[PBEsol] AgIn2NiBiSb (space group C2), at 8 GPa (remark: without LO-TO splitting): highest phonon wavenumber at q = 0 (without LO–TO splitting) = 202 cm-1
[r2SCAN] ordered Cs₀.₂₅Li₀.₇₅Cl (space group No. 65): average volume per atom = 23.7 Å^3/atom
[MS-B86bl] Ta2ZrSi6 (space group C222): E_form = -0.46 eV atom⁻¹
[r2SCAN] Nb₂Al₃ (space group No. 83), in the Zr₂Al₃ lattice: mean NN distance = 2.799 Å, mean Nb-site bond distance (CN = 12) = 2.980 Å
[HSE06] NbW₂S₄ (space group No. 12): mean density of states in a window of roughly ±0.2 eV centred on E_F = 0.210 states/eV per atom
[PBEsol] KLuSe₂ (space group No. 164), -2% biaxial strain parallel to (10-10) (remark: without LO-TO splitting): highest phonon wavenumber at q = 0 (without LO–TO splitting) = 185 cm-1
[PBE0] GaAl₃Sb₃As (space group No. 6): calculated minimum direct band gap = 1.516 eV
[TM] Hf₂RuPd (space group No. 225): mean density of states in a window of roughly ±0.2 eV centred on E_F = 0.726 states/eV per atom, average v_F = 4.930 10⁵ m/s
[HSE06] Sn₂Cd₂SSe₃ (space group No. 160), in the Sn₂Ge₂SSe₃ lattice: calculated bandgap = 0.37 eV
[optPBE-vdW] KLiS (space group No. 187): average volume per atom = 23.3 Å^3/atom
[r2SCAN+SOC] Y₆C₃Se₂S (space group No. 12): average volume per atom = 19.8 Å^3/atom
[r2SCAN] SrGa2O4 (space group P21) (remark: without LO-TO splitting): highest phonon wavenumber at q = 0 (without LO–TO splitting) = 791 cm-1
[PBEsol] CdSnSTe (space group No. 25): Debye characteristic temperature from elastic data = 202.6 K
[HSE06] CuAlSnSe₄ (space group No. 82), under biaxial strain of +2% in the (001) plane, other dimensions fixed: calculated bandgap = 1.82 eV [observed: unstrained CuAlSnSe4 (tetragonal): band gap = 1.9 eV]
[PBEsol+SOC] Co₃Ga₂Ge (space group No. 65): mean density of states in a window of roughly ±0.2 eV centred on E_F = 0.498 states/eV per atom, largest single-site spin moment (m_max) = 0.526 Bohr magnetons, largest single-atom μ_orb (magnitude) = 0.024 Bohr magnetons
[r2SCAN] Cu3In2Ge (space group P6/mmm), on the lattice of Ni3In2Ge: mean density of states in a window of roughly ±0.2 eV centred on E_F = 0.342 states/eV per atom